Computed values

DFT (r2SCAN) run on Y-Ir-Au-Al compound Y2IrAuAl4 (Amm2) finished: average Bader volume per Y atom = 15.8 Å^3, average Bader volume per Ir atom = 37.6 Å^3, average Bader volume per Au atom = 34.4 Å^3, average Bader volume per Al atom = 12.5 Å^3
DFT (r2SCAN) run on Y-In compound Y3In (Immm) finished: average Bader volume per Y atom = 23.7 Å^3, average Bader volume per In atom = 42.7 Å^3
DFT (r2SCAN) run on barium platinum silver antimonide Ba2Pt4AgSb3 (P-4m2) finished: average Bader volume per Ba atom = 25.0 Å^3, average Bader volume per Pt atom = 25.1 Å^3, average Bader volume per Ag atom = 19.3 Å^3, average Bader volume per Sb atom = 22.7 Å^3
DFT (r2SCAN) run on BaIn2Sn9 (R-3m) finished: average Bader volume per Ba atom = 31.5 Å^3, average Bader volume per In atom = 31.3 Å^3, average Bader volume per Sn atom = 30.4 Å^3
DFT (r2SCAN) run on Nb-V-W compound Nb2V4W3 (P-3m1) finished: average Bader volume per Nb atom = 15.5 Å^3, average Bader volume per V atom = 11.3 Å^3, average Bader volume per W atom = 20.0 Å^3
DFT (r2SCAN) run on iron tin germanide Fe3Sn2Ge (P6/mmm) finished: average Bader volume per Fe atom = 12.6 Å^3, average Bader volume per Sn atom = 22.2 Å^3, average Bader volume per Ge atom = 21.7 Å^3
DFT (r2SCAN) run on scandium zinc telluride Sc5Zn2Te (I4/mcm) finished: average Bader volume per Sc atom = 14.3 Å^3, average Bader volume per Zn atom = 28.8 Å^3, average Bader volume per Te atom = 37.9 Å^3
DFT (r2SCAN) run on Mg-Pd-Cu compound MgPd6Cu (P4/mmm) finished: average Bader volume per Mg atom = 5.3 Å^3, average Bader volume per Pd atom = 16.8 Å^3, average Bader volume per Cu atom = 11.2 Å^3